Computed values

Crystal & Space group & Method & ε$_{inf}$ & Optical index n & Birefringence & R (below E$_g$) & High-frequency polarizability α$_∞$ [Å³ per formula unit] \\
\hline
In1 S3 Sc1 & P2$_1$/m & HSE06 & 5.56 & 2.36 & 0.170 & 0.164 & 17.7 \\